formula; space group; functional; total magnetic moment per atom [Bohr magnetons per atom]
rhombohedral Ir3S8; R-3, #148; r²SCAN; 0.00
orthorhombic NaCeNiS3; Cmcm, #63; r²SCAN; 0.00
YMn3Ge2; P63/mmc; r²SCAN; 0.48
FeCoPt; I4mm; r²SCAN; 1.81
BaMg2MnH8; P-3m1; r²SCAN; 0.00
monoclinic EuYF5; C2/c, #15; r²SCAN; 1.00
monoclinic Sc3CoGa3; C2/m, #12; r²SCAN; 0.00
cubic TiMn; Pm-3m, #221; r²SCAN; 0.47